First-principles data

Y2Pt4Ga3 (Cmce), (0 4 1) surface by r²SCAN → E_surf 1.30 J/m^2
In3Te2 (R-3m), Ar_i defect by r²SCAN+rVV10 (remark: with one In atom pushed out of its site, with the framework broken) → binding energy E_b of one inserted Ar atom -2.08 eV
TiNb4C4 (C2/m), (3 1 -2) surface, sites: 1 by RPA, on RPBE's structures → hydrogen adsorption energy in the random phase approximation -0.83 eV
H-LaBO3 (P21/m), (001) surface by r²SCAN → E_surf 0.67 J/m^2